Relaxed structures from a DFT study of Si on S's site in free-standing monolayer GaS

They can include metastable forms and reference structures, such as a clean host or a free molecule. Learned potentials proposed many of the starting structures, and made any amorphous part.

A slab (Ga72S71Si, charge +2), relaxed in r2SCAN+rVV10:
144
Lattice="21.4627 0 0 -10.7314 18.5873 0 0 0 21" pbc="T T F"
S 0.214 2.119 7.677
S 1.89 5.314 7.786
S -1.816 5.4 7.862
S 3.724 1.998 7.98
S 0.021 8.378 8.006
S 7.236 2.045 8.136
S 5.424 5.173 8.08
S -3.621 8.312 8.082
S 3.631 8.348 8.079
S -1.793 11.411 8.142
S 10.785 2.055 8.221
Ga -1.582 3.254 8.179
S 12.515 5.149 8.225
S 16.036 5.119 8.171
S 8.973 5.162 8.161
S 7.182 8.294 8.157
S 10.731 8.274 8.198
S 14.282 8.275 8.187
S -5.394 11.4 8.189
S 1.825 11.44 8.151
S 5.404 11.429 8.204
S 8.951 11.4 8.244
S 12.499 11.391 8.236
S -3.582 14.479 8.209
S 0.031 14.498 8.213
S -5.359 17.542 8.214
S -1.749 17.554 8.209
S 14.383 2.057 8.299
S -7.2 14.506 8.277
S 3.637 14.53 8.275
S 10.715 14.509 8.35
S 1.865 17.586 8.304
S 7.203 14.546 8.376
S -9.01 17.614 8.373
S 5.475 17.667 8.437
S 8.975 17.661 8.463
Ga 2.045 3.293 8.884
Ga 0.138 6.29 8.957
Ga 5.437 3.095 9.145
Ga 3.625 6.256 9.077
Ga 17.789 6.269 9.146
Ga -1.792 9.325 9.149
Ga 7.182 6.214 9.206
Ga 5.399 9.335 9.227
Ga 16.073 9.329 9.236
Ga 1.822 9.35 9.154
Ga 0.011 12.415 9.242
Ga 3.618 0.034 9.269
Ga 7.185 0.002 9.258
Ga 10.749 0.002 9.318
Ga 0.027 0.317 9.252
S 18.181 2.317 9.307
Ga 8.975 3.105 9.254
Ga 12.525 3.098 9.327
Ga 10.718 6.207 9.273
Ga 14.264 6.232 9.279
Ga 8.946 9.306 9.279
Ga 12.499 9.31 9.285
Ga -3.58 12.407 9.258
Ga 3.604 12.425 9.288
Ga 7.171 12.408 9.343
Ga 14.293 12.408 9.308
Ga -5.358 15.492 9.312
Ga -1.778 15.494 9.288
Ga 1.806 15.501 9.34
Ga 10.726 12.391 9.355
Ga 5.382 15.523 9.431
Ga 12.508 15.505 9.422
Ga 14.33 0.029 9.453
Ga 15.905 3.26 9.518
Ga 8.987 15.517 9.494
Ga 7.229 18.442 9.709
Si -0.041 1.633 11.3
Ga 1.875 3.082 11.3
Ga 0.024 6.122 11.38
Ga 19.383 2.801 11.519
Ga 3.543 6.157 11.524
Ga 5.375 3.084 11.587
Ga 7.14 6.189 11.643
Ga 17.807 6.181 11.578
Ga 1.772 9.245 11.591
Ga -1.794 9.254 11.584
Ga 3.589 0.004 11.715
Ga 8.92 3.099 11.692
Ga 10.699 6.195 11.712
Ga 14.275 6.206 11.727
Ga 5.348 9.257 11.665
Ga 8.926 9.267 11.719
Ga 12.504 9.279 11.724
Ga 16.097 9.271 11.677
Ga 3.554 12.341 11.727
Ga 14.321 12.344 11.745
Ga -3.573 12.364 11.697
Ga -0.009 12.358 11.68
Ga -5.356 15.465 11.748
Ga -1.796 15.468 11.726
Ga -3.576 18.582 11.697
Ga 12.469 3.089 11.776
Ga 7.129 12.321 11.777
Ga 10.724 12.328 11.794
Ga 1.763 15.453 11.776
Ga -0.031 18.575 11.756
Ga 15.926 3.115 11.948
Ga 5.315 15.436 11.87
Ga 8.933 15.388 11.944
Ga 12.53 15.38 11.855
Ga 3.528 18.574 11.893
Ga 7.096 18.446 12.14
S -1.812 4.951 12.284
S 1.718 5.05 12.507
S 3.516 2.12 12.626
S 5.309 5.146 12.641
S -0.028 8.113 12.577
S 7.116 2.072 12.742
S -3.549 8.197 12.689
S 3.532 8.183 12.662
S -1.785 11.279 12.725
S 1.753 11.268 12.739
Ga 10.672 18.395 12.688
S 10.674 2.064 12.817
S 8.902 5.16 12.764
S 12.494 5.173 12.801
S 16.096 5.23 12.839
S 7.121 8.226 12.756
S 10.717 8.245 12.798
S 14.312 8.261 12.781
S -5.34 11.307 12.784
S 5.324 11.285 12.805
S 8.925 11.304 12.846
S 12.533 11.318 12.834
S -3.57 14.418 12.801
S -0.029 14.401 12.804
S -1.82 17.537 12.805
S -5.367 17.558 12.79
S 17.778 2.045 12.944
S -7.108 14.39 12.858
S 3.521 14.377 12.867
S 7.106 14.361 12.914
S 10.749 14.368 12.947
S 1.724 17.518 12.873
S 14.19 2.054 12.985
S -8.803 17.428 13.011
S 5.246 17.466 13.048
S 8.806 17.326 13.323

A slab (Ga72S71Si, charge +2), relaxed in r2SCAN+rVV10:
144
Lattice="21.4627 0 0 -10.7314 18.5873 0 0 0 21" pbc="T T F"
S 0.169 2.195 7.754
S 3.767 2.05 7.879
S 1.812 5.309 8.029
S 7.253 2.062 8.148
S 5.407 5.196 8.141
S -8.805 17.454 8.088
S -5.282 17.517 8.118
S 10.801 2.062 8.249
S 8.985 5.168 8.207
S 3.602 8.328 8.182
S 7.173 8.282 8.206
S 10.749 8.256 8.244
S -5.344 11.319 8.25
S 12.529 11.334 8.242
S 1.8 11.379 8.245
S 5.382 11.393 8.244
S 8.942 11.357 8.248
S -7.132 14.41 8.181
S -3.546 14.43 8.215
S 10.709 14.423 8.215
S -1.723 17.541 8.209
Ga 0.11 0.069 8.33
S 12.556 5.156 8.284
S -3.554 8.197 8.319
S 14.328 8.234 8.283
S -0.007 8.264 8.255
S -1.777 11.339 8.26
S 0.033 14.455 8.254
S 3.613 14.485 8.295
S 7.172 14.486 8.303
S 1.845 17.564 8.294
S 14.391 2.072 8.377
S -1.764 5.069 8.444
S 16.127 5.137 8.37
S 5.43 17.589 8.4
S 17.967 2.073 8.463
S 8.932 17.571 8.505
Ga 2.085 3.209 8.935
Ga 3.715 0.076 9.099
Ga 7.214 -0.001 9.233
Ga 5.447 3.104 9.152
Ga 3.614 6.249 9.198
Ga -5.338 15.47 9.248
Ga 10.761 0.002 9.331
Ga -1.513 2.932 9.254
Ga 8.995 3.106 9.283
Ga 0.066 6.211 9.314
Ga 7.188 6.209 9.258
Ga 10.745 6.195 9.324
Ga 1.807 9.31 9.299
Ga 5.389 9.315 9.292
Ga 8.953 9.28 9.312
Ga 12.527 9.272 9.334
Ga 10.739 12.34 9.32
Ga -3.563 12.378 9.321
Ga 0.009 12.391 9.33
Ga 3.587 12.398 9.336
Ga 7.161 12.383 9.342
Ga 14.329 12.353 9.305
Ga 12.534 15.372 9.256
Ga -1.767 15.483 9.302
Ga 14.314 0.002 9.431
Ga 12.541 3.106 9.374
Ga 14.306 6.195 9.393
Ga -5.354 9.271 9.357
Ga -1.779 9.291 9.359
Ga 8.984 15.369 9.415
Ga 1.802 15.492 9.358
Ga 5.379 15.486 9.414
Ga 16.121 3.129 9.503
Ga 17.882 6.177 9.459
Ga 17.835 0.071 9.571
Si -0.352 2.238 11.308
Ga 1.865 3.189 11.35
Ga 3.587 0.066 11.527
Ga 5.339 3.095 11.601
Ga 3.584 6.214 11.641
Ga 7.138 0.009 11.672
Ga 8.916 3.104 11.721
Ga 7.154 6.192 11.695
Ga 1.794 9.296 11.739
Ga 5.366 9.282 11.732
Ga 14.302 12.388 11.746
Ga 12.491 15.402 11.686
Ga -5.38 15.497 11.683
Ga -1.804 15.493 11.741
Ga 10.696 0.001 11.771
Ga 12.455 3.108 11.81
Ga 0.032 6.206 11.755
Ga 10.707 6.197 11.764
Ga 14.256 6.217 11.833
Ga -1.794 9.304 11.795
Ga 8.934 9.272 11.751
Ga 12.505 9.286 11.773
Ga 16.074 9.317 11.796
Ga 10.726 12.348 11.764
Ga -3.585 12.401 11.759
Ga -0.009 12.391 11.768
Ga 3.566 12.375 11.775
Ga 7.139 12.351 11.783
Ga 8.919 15.372 11.847
Ga 1.764 15.482 11.797
Ga 5.337 15.456 11.849
Ga 15.989 3.141 11.944
Ga 17.793 6.251 11.889
Ga 3.517 18.578 11.866
Ga 10.535 18.572 11.939
Ga 17.789 0.002 12.007
S -9.003 17.6 12.544
S 3.466 2.087 12.61
S 7.087 2.07 12.737
Ga 19.488 3.119 12.685
S 1.816 5.083 12.683
S 5.338 5.135 12.705
S -5.448 17.596 12.694
S 10.664 2.064 12.849
S 8.908 5.157 12.808
S 3.576 8.231 12.788
S 7.14 8.236 12.806
S 0.014 8.252 12.839
S 10.715 8.258 12.843
S 1.777 11.342 12.839
S 5.352 11.328 12.843
S 8.94 11.336 12.842
S -5.382 11.39 12.846
S 12.521 11.36 12.836
S -7.171 14.487 12.787
S -3.615 14.485 12.802
S -0.034 14.455 12.845
S -1.849 17.563 12.805
S 14.211 2.064 12.94
S 12.472 5.171 12.885
S -3.599 8.318 12.907
S 14.288 8.286 12.881
S -1.8 11.373 12.851
S 3.544 14.428 12.883
S 7.132 14.404 12.914
S 10.756 14.425 12.863
S 1.724 17.541 12.892
S 16.035 5.206 12.982
S -1.817 5.319 13.016
S 5.285 17.508 12.979
S 8.879 17.47 12.966
S 17.634 2.017 13.246

A slab (Ga72S71Si, charge +2), relaxed in r2SCAN+rVV10:
144
Lattice="21.4627 0 0 -10.7314 18.5873 0 0 0 21" pbc="T T F"
S 3.657 2.051 8.093
S 1.828 5.251 8.103
S -8.89 17.494 8.093
S 8.887 17.477 8.101
S 7.202 2.06 8.179
S 10.746 2.062 8.208
S 14.31 2.065 8.227
S 5.383 5.171 8.226
S 8.956 5.164 8.197
S 12.521 5.163 8.216
S 16.09 5.168 8.234
S -3.575 8.26 8.228
S 3.597 8.306 8.193
S 7.163 8.266 8.198
S 10.736 8.259 8.205
S 14.31 8.261 8.216
S -5.355 11.348 8.209
S -1.783 11.349 8.221
S 8.944 11.349 8.197
S 12.526 11.348 8.197
S 1.788 11.365 8.212
S 5.364 11.36 8.203
S -7.125 14.419 8.178
S 7.126 14.418 8.191
S 10.734 14.439 8.224
S -3.566 14.45 8.202
S 0.004 14.455 8.211
S 3.571 14.454 8.211
S -1.777 17.549 8.202
S -5.367 17.556 8.226
S 1.8 17.556 8.22
S 17.817 2.004 8.296
S -1.769 5.253 8.299
S 0.008 8.257 8.26
S 5.373 17.55 8.257
Ga 19.632 3.122 8.75
S 0.07 2.025 9.178
Ga 3.564 0.008 9.258
Ga 7.177 0 9.277
Ga 5.442 3.077 9.26
Ga 8.966 3.106 9.281
Ga 12.5 3.105 9.298
Ga 2.287 3.381 9.336
Ga 7.188 6.212 9.281
Ga 10.725 6.204 9.287
Ga 14.267 6.22 9.304
Ga 3.626 6.275 9.273
Ga -1.79 9.309 9.317
Ga 1.819 9.324 9.3
Ga 5.394 9.31 9.286
Ga 8.949 9.291 9.282
Ga 12.51 9.296 9.287
Ga 16.082 9.308 9.299
Ga -3.573 12.394 9.29
Ga 0.003 12.397 9.294
Ga 3.581 12.389 9.29
Ga 7.155 12.36 9.285
Ga 10.734 12.356 9.28
Ga 14.313 12.368 9.281
Ga -8.886 15.435 9.259
Ga 5.354 15.448 9.298
Ga 8.899 15.409 9.271
Ga -5.354 15.47 9.277
Ga -1.784 15.487 9.285
Ga 1.785 15.485 9.293
Ga 10.735 18.017 9.334
Ga 7.192 18.453 9.348
Ga 0.001 18.584 9.289
Ga 3.563 18.582 9.315
Ga 15.989 3.153 9.352
Ga 0.136 6.231 9.35
Ga 17.784 6.262 9.353
Si 0.002 2.065 11.443
Ga 3.548 0.018 11.713
Ga 7.166 0.007 11.713
Ga 5.404 3.082 11.713
Ga 8.948 3.106 11.721
Ga 12.482 3.106 11.739
Ga 7.179 6.211 11.716
Ga 10.716 6.206 11.727
Ga 14.257 6.226 11.747
Ga 3.609 6.259 11.731
Ga 1.817 9.323 11.74
Ga 5.389 9.309 11.725
Ga 8.945 9.293 11.723
Ga 12.504 9.303 11.727
Ga 16.072 9.323 11.74
Ga -3.579 12.403 11.73
Ga 0.001 12.401 11.733
Ga 3.58 12.39 11.731
Ga 7.154 12.364 11.725
Ga 10.731 12.364 11.716
Ga 14.304 12.384 11.721
Ga 8.905 15.431 11.729
Ga -8.909 15.465 11.713
Ga -5.365 15.477 11.713
Ga -1.79 15.491 11.723
Ga 1.781 15.485 11.732
Ga 5.355 15.452 11.739
Ga 10.694 18.286 11.749
Ga -0.01 18.585 11.729
Ga 3.551 18.582 11.749
Ga 15.974 3.145 11.786
Ga 2.032 3.282 11.75
Ga 0.075 6.221 11.789
Ga 17.784 6.279 11.787
Ga -1.796 9.319 11.751
Ga 7.17 18.511 11.787
Ga 19.526 3.184 12.145
S -5.384 17.566 12.75
S 3.628 2.062 12.845
S 7.175 2.064 12.802
S 10.718 2.063 12.808
S 14.257 2.061 12.845
S 5.376 5.163 12.758
S 8.942 5.164 12.805
S 12.499 5.168 12.815
S -3.598 8.309 12.847
S 0.008 8.283 12.812
S 3.602 8.298 12.819
S 7.162 8.263 12.804
S 10.728 8.263 12.805
S 14.294 8.278 12.815
S -5.37 11.373 12.809
S -1.79 11.373 12.815
S 1.788 11.372 12.814
S 5.367 11.359 12.808
S 8.945 11.353 12.804
S 12.519 11.36 12.805
S -7.143 14.441 12.802
S 7.135 14.418 12.817
S 10.736 14.45 12.757
S -3.58 14.465 12.801
S -0.006 14.461 12.807
S 3.566 14.452 12.814
S -8.915 17.513 12.845
S 5.351 17.537 12.81
S -1.796 17.554 12.801
S 1.776 17.55 12.813
S 17.765 2.037 12.864
S 1.847 5.244 12.907
S 16.052 5.189 12.858
S -1.824 5.282 12.865
S 8.902 17.464 12.906

A slab (Ga72S71Si), relaxed in r2SCAN+rVV10:
144
Lattice="21.4627 0 0 -10.7314 18.5873 0 0 0 21" pbc="T T F"
S 3.614 2.045 8.116
S 17.851 2.045 8.12
S -1.788 5.204 8.119
S 1.79 5.206 8.117
S 7.154 8.262 8.15
S 10.733 8.261 8.149
S -8.907 17.533 8.118
S 8.907 17.534 8.117
S 7.175 2.06 8.155
S 10.733 2.061 8.157
S 14.291 2.06 8.156
S 5.356 5.157 8.201
S 8.944 5.163 8.15
S 12.522 5.162 8.151
S 16.109 5.157 8.204
S 0.001 8.242 8.221
S -3.581 8.28 8.156
S 3.583 8.282 8.155
S 14.311 8.261 8.151
S -5.361 11.361 8.157
S -1.785 11.36 8.165
S 1.786 11.36 8.164
S 5.362 11.362 8.156
S 8.943 11.36 8.15
S 12.521 11.36 8.151
S -7.139 14.442 8.156
S 7.14 14.444 8.155
S -3.574 14.46 8.165
S 0.001 14.457 8.166
S 3.575 14.46 8.165
S 10.732 14.469 8.202
S -5.382 17.565 8.221
S -1.789 17.552 8.165
S 1.791 17.552 8.165
S 5.383 17.565 8.222
Ga 10.732 -0.002 9.238
Ga 5.392 3.068 9.246
Ga 8.953 3.101 9.232
Ga 12.512 3.101 9.233
Ga 16.073 3.068 9.248
Ga -3.563 6.233 9.248
Ga 3.565 6.234 9.245
Ga 7.164 6.201 9.233
Ga 10.733 6.197 9.224
Ga 14.301 6.201 9.235
Ga -5.371 9.3 9.233
Ga 5.374 9.301 9.232
Ga 8.945 9.294 9.224
Ga 12.521 9.294 9.225
Ga -3.575 12.393 9.238
Ga 0.001 12.394 9.242
Ga 3.576 12.393 9.237
Ga 7.153 12.383 9.232
Ga 10.732 12.382 9.234
Ga 14.311 12.382 9.233
Ga -8.903 15.482 9.247
Ga -1.787 15.489 9.242
Ga 1.788 15.489 9.242
Ga 8.905 15.482 9.247
Ga 3.544 0.02 9.278
Ga 7.167 0.005 9.251
Ga 14.298 0.005 9.252
Ga 17.92 0.019 9.279
S 0.001 2.065 9.335
Ga 0.001 6.158 9.278
Ga -1.797 9.302 9.251
Ga 1.799 9.302 9.251
Ga -5.363 15.478 9.251
Ga 5.364 15.478 9.251
Ga 2.142 3.302 9.382
Ga 19.324 3.302 9.387
Ga 10.731 18.179 9.385
Si 0.003 2.065 11.633
Ga 3.546 0.019 11.737
Ga 7.171 0.006 11.685
Ga 10.731 -0.002 11.677
Ga 14.291 0.006 11.686
Ga 17.917 0.016 11.738
Ga 5.401 3.074 11.695
Ga 8.958 3.102 11.669
Ga 12.505 3.102 11.669
Ga 16.062 3.073 11.697
Ga -3.573 6.239 11.696
Ga 0.001 6.161 11.737
Ga 3.574 6.241 11.694
Ga 7.168 6.204 11.666
Ga 10.731 6.199 11.662
Ga 14.295 6.204 11.668
Ga -1.802 9.306 11.686
Ga 1.802 9.306 11.685
Ga 5.377 9.305 11.668
Ga 8.945 9.292 11.662
Ga 12.518 9.293 11.663
Ga 16.086 9.305 11.67
Ga -3.576 12.393 11.677
Ga 0 12.395 11.679
Ga 3.575 12.392 11.677
Ga 7.15 12.377 11.669
Ga 10.731 12.375 11.667
Ga 14.312 12.377 11.67
Ga -8.904 15.47 11.695
Ga -5.363 15.472 11.685
Ga -1.787 15.488 11.679
Ga 1.786 15.488 11.679
Ga 5.362 15.472 11.686
Ga 8.903 15.47 11.695
Ga 2.035 3.241 11.808
Ga 19.433 3.237 11.814
Ga 10.732 18.306 11.811
S 10.731 2.066 12.748
S 5.375 5.169 12.721
S 8.949 5.167 12.743
S 12.513 5.167 12.744
S 16.089 5.169 12.723
S 0.001 8.272 12.735
S 7.161 8.265 12.743
S 10.731 8.261 12.736
S 14.302 8.266 12.744
S -5.366 11.359 12.748
S 5.366 11.359 12.747
S 8.943 11.351 12.744
S 12.52 11.351 12.744
S 10.731 14.446 12.722
S 5.356 17.549 12.736
S -5.357 17.55 12.735
S 7.201 2.066 12.767
S 14.261 2.066 12.769
S -3.6 8.302 12.768
S 3.601 8.303 12.767
S -1.787 11.369 12.757
S 1.788 11.368 12.757
S -7.131 14.416 12.768
S 7.13 14.416 12.767
S -3.569 14.454 12.757
S 0 14.457 12.753
S 3.568 14.453 12.757
S -1.781 17.55 12.757
S 1.781 17.549 12.757
S 17.772 2.049 12.884
S 3.691 2.051 12.883
S -1.831 5.27 12.883
S 1.835 5.271 12.882
S -8.872 17.463 12.882
S 8.873 17.462 12.883

A slab (Ga72S71Si), relaxed in r2SCAN+rVV10:
144
Lattice="21.4627 0 0 -10.7314 18.5873 0 0 0 21" pbc="T T F"
S 3.581 2.062 8.227
S 7.156 2.064 8.185
S 10.732 2.063 8.171
S 14.309 2.064 8.183
S 17.887 2.063 8.232
S -1.786 5.164 8.231
S 1.788 5.167 8.225
S 5.362 5.16 8.196
S 8.942 5.162 8.172
S 12.521 5.162 8.171
S 16.102 5.16 8.194
S 0.001 8.249 8.212
S -3.575 8.262 8.183
S 3.577 8.262 8.182
S 7.154 8.26 8.171
S 10.732 8.261 8.164
S 14.31 8.26 8.17
S -5.363 11.36 8.17
S -1.787 11.356 8.18
S 1.788 11.356 8.179
S 5.364 11.361 8.168
S 8.944 11.36 8.17
S 12.521 11.36 8.171
S -7.152 14.457 8.184
S -3.579 14.46 8.182
S 0 14.457 8.176
S 3.58 14.46 8.18
S 7.154 14.458 8.183
S 10.732 14.462 8.195
S -8.94 17.556 8.233
S -5.376 17.561 8.215
S -1.792 17.556 8.182
S 1.792 17.556 8.181
S 5.377 17.561 8.212
S 8.942 17.556 8.231
S 0.002 2.066 8.372
Ga 8.948 3.099 9.249
Ga 12.516 3.099 9.248
Ga 10.732 6.197 9.242
Ga -5.368 9.297 9.247
Ga 5.37 9.297 9.246
Ga 8.945 9.293 9.241
Ga 12.519 9.293 9.242
Ga -7.152 12.387 9.247
Ga 3.578 12.391 9.249
Ga 7.154 12.387 9.246
Ga 3.576 0.002 9.309
Ga 7.159 0.003 9.268
Ga 10.732 0.001 9.251
Ga 14.306 0.003 9.265
Ga 17.889 0.001 9.307
Ga 1.842 3.128 9.349
Ga 5.38 3.098 9.279
Ga 16.084 3.099 9.277
Ga -3.585 6.207 9.277
Ga 0.001 6.193 9.305
Ga 3.585 6.208 9.276
Ga 7.158 6.198 9.252
Ga 14.306 6.198 9.251
Ga -1.792 9.295 9.264
Ga 1.794 9.296 9.264
Ga -3.577 12.391 9.251
Ga 0.001 12.392 9.251
Ga 10.732 12.388 9.251
Ga -8.936 15.476 9.278
Ga -5.366 15.485 9.267
Ga -1.788 15.489 9.253
Ga 1.788 15.489 9.251
Ga 5.367 15.485 9.264
Ga 8.937 15.477 9.277
Ga 19.629 3.125 9.357
Ga 10.732 18.533 9.357
Ga 3.582 -0.001 11.748
Ga 7.167 0.002 11.705
Ga 10.732 0 11.69
Ga 14.297 0.002 11.702
Ga 5.422 3.102 11.714
Ga 8.96 3.101 11.686
Ga 12.503 3.1 11.684
Ga 16.041 3.102 11.712
Ga 0.001 6.201 11.744
Ga 3.609 6.242 11.711
Ga 7.167 6.203 11.689
Ga 10.732 6.2 11.68
Ga 14.296 6.203 11.688
Ga 17.853 6.242 11.711
Ga -1.796 9.303 11.702
Ga 1.797 9.304 11.701
Ga 5.377 9.307 11.683
Ga 8.947 9.291 11.679
Ga 12.517 9.291 11.679
Ga 16.087 9.307 11.683
Ga -3.577 12.391 11.689
Ga 0.001 12.395 11.688
Ga 3.578 12.391 11.687
Ga 7.149 12.375 11.683
Ga 10.732 12.377 11.688
Ga 14.315 12.375 11.684
Ga 8.919 15.438 11.712
Ga 12.545 15.437 11.713
Ga -5.361 15.478 11.704
Ga -1.785 15.488 11.69
Ga 1.786 15.488 11.688
Ga 5.362 15.478 11.701
Ga 7.15 18.584 11.746
Ga 1.935 3.183 11.82
Ga 19.531 3.181 11.831
Ga 10.731 18.419 11.831
Si 0.002 2.065 12.44
S 3.686 2.066 12.836
S 7.201 2.065 12.784
S 10.732 2.064 12.766
S 14.262 2.064 12.782
S 17.775 2.063 12.834
S 5.389 5.177 12.776
S 8.952 5.167 12.76
S 12.511 5.166 12.759
S 16.074 5.177 12.776
S -1.842 5.26 12.833
S 1.843 5.258 12.832
S -3.599 8.302 12.781
S 0.001 8.284 12.779
S 3.601 8.302 12.78
S 7.162 8.268 12.758
S 10.732 8.261 12.756
S 14.302 8.268 12.758
S 8.941 11.349 12.758
S 12.522 11.349 12.758
S -5.364 11.359 12.765
S -1.787 11.369 12.767
S 1.789 11.369 12.766
S 5.365 11.359 12.763
S -7.13 14.416 12.784
S 7.13 14.416 12.781
S 10.731 14.429 12.776
S -3.567 14.452 12.768
S 0.001 14.456 12.764
S 3.569 14.452 12.766
S -8.886 17.458 12.835
S -5.345 17.543 12.783
S -1.779 17.549 12.769
S 1.781 17.549 12.767
S 5.346 17.543 12.781
S 8.886 17.458 12.835

A slab (Ga72S71Si), relaxed in r2SCAN+rVV10:
144
Lattice="21.4627 0 0 -10.7314 18.5873 0 0 0 21" pbc="T T F"
S 3.716 2.031 7.917
S -8.844 17.451 7.917
S 0.15 1.979 8.06
S 7.229 2.061 8.103
S 1.777 5.247 8.074
S 5.38 5.175 8.124
S 8.974 5.164 8.149
S 7.163 8.266 8.145
S 8.943 11.35 8.147
S -7.113 14.395 8.105
S -3.54 14.421 8.147
S 10.728 14.44 8.126
S -5.304 17.519 8.086
S -1.738 17.541 8.146
S 8.865 17.524 8.076
S 10.794 2.063 8.182
S 12.563 5.156 8.22
S 14.336 8.228 8.22
S 3.582 8.287 8.155
S 10.75 8.251 8.169
S -5.333 11.307 8.183
S -1.774 11.32 8.21
S 12.536 11.332 8.15
S 1.789 11.351 8.189
S 5.364 11.361 8.162
S 0.024 14.444 8.182
S 7.135 14.441 8.156
S 3.585 14.462 8.19
S 1.83 17.562 8.21
S 14.4 2.077 8.29
S 16.15 5.133 8.327
S -3.541 8.177 8.29
S -0.008 8.226 8.256
S 5.392 17.58 8.257
S 18.039 2.104 8.486
S -1.745 5.012 8.486
Ga 1.992 3.118 9.019
Ga 10.817 18.401 9.02
Ga 5.401 3.071 9.136
Ga -8.902 15.473 9.137
Ga -7.138 18.578 9.056
Ga 8.98 3.097 9.22
Ga 3.576 6.204 9.193
Ga 7.169 6.196 9.206
Ga 5.375 9.296 9.23
Ga 8.95 9.29 9.227
Ga -7.134 12.361 9.222
Ga 7.157 12.383 9.231
Ga 10.739 12.38 9.208
Ga -5.344 15.464 9.18
Ga -1.772 15.48 9.232
Ga 8.935 15.487 9.195
Ga -3.544 18.582 9.18
Ga 12.555 3.096 9.296
Ga 0.048 6.168 9.349
Ga 10.745 6.192 9.252
Ga 14.328 6.185 9.329
Ga -5.346 9.265 9.296
Ga -1.776 9.277 9.328
Ga 1.801 9.289 9.268
Ga 12.53 9.284 9.252
Ga -3.562 12.374 9.255
Ga 0.008 12.383 9.267
Ga 3.583 12.388 9.252
Ga 1.8 15.487 9.268
Ga 5.377 15.482 9.27
Ga 0.023 18.584 9.255
Ga 3.598 18.585 9.328
Ga 16.158 3.096 9.436
Ga -3.545 6.145 9.436
Ga 7.202 18.56 9.351
Ga -1.438 2.896 9.494
Ga 1.858 3.222 11.436
Ga 10.66 18.465 11.437
Ga 3.526 0.03 11.507
Ga 7.138 0.008 11.614
Si -0.292 2.234 11.615
Ga 5.329 3.079 11.579
Ga 3.579 6.222 11.636
Ga 7.151 6.195 11.641
Ga 10.731 12.396 11.642
Ga -8.945 15.532 11.581
Ga -5.38 15.5 11.615
Ga 8.921 15.475 11.638
Ga 10.712 -0.001 11.693
Ga 8.916 3.099 11.656
Ga 12.469 3.101 11.73
Ga 10.711 6.201 11.689
Ga 1.801 9.306 11.706
Ga 5.373 9.299 11.667
Ga 8.939 9.296 11.665
Ga 12.505 9.309 11.69
Ga 16.07 9.337 11.73
Ga -7.168 12.415 11.658
Ga -3.585 12.409 11.693
Ga -0.002 12.399 11.705
Ga 3.579 12.391 11.69
Ga 7.154 12.383 11.668
Ga -1.799 15.496 11.669
Ga 1.781 15.488 11.705
Ga 5.362 15.474 11.708
Ga 0.026 6.202 11.797
Ga 14.268 6.219 11.767
Ga -1.793 9.314 11.762
Ga 3.558 18.581 11.762
Ga 7.162 18.563 11.799
Ga 15.997 3.137 11.863
Ga 17.802 6.264 11.863
S 3.511 2.07 12.615
S -8.979 17.61 12.617
S -5.425 17.589 12.629
S 7.112 2.066 12.692
S 5.357 5.142 12.673
S 8.918 5.16 12.74
S 7.154 8.253 12.734
S 8.95 11.363 12.734
S 12.511 11.382 12.741
S -7.176 14.494 12.693
S -3.602 14.488 12.735
S 10.746 14.476 12.675
S -1.828 17.562 12.734
S 10.675 2.062 12.771
Ga 19.513 3.191 12.793
S 1.847 5.151 12.75
S 12.473 5.171 12.805
S 0.02 8.295 12.823
S 3.598 8.267 12.752
S 10.717 8.27 12.756
S 14.279 8.298 12.805
S -5.391 11.41 12.772
S -1.797 11.394 12.796
S 1.792 11.37 12.776
S 5.372 11.355 12.753
S 3.569 14.448 12.777
S 7.159 14.436 12.754
S -0.018 14.467 12.767
S 1.754 17.545 12.796
S 5.346 17.521 12.825
S 8.983 17.511 12.751
S 14.208 2.057 12.86
S 16.025 5.205 12.928
S -3.619 8.353 12.86
S 17.631 1.995 13.083
S -1.854 5.42 13.082
